DFT results

Task: estimate the HSE06 hybrid DFT result for Rh substituting for Co in a sheet of AuCoF6 (1 in 4).
Answer: E_vac − E_VBM 8.64 eV

Task: estimate the r2SCAN meta-GGA result for Sc₄CS₃ (Cmmm).
Answer: Debye temperature (elastic) 617.8 K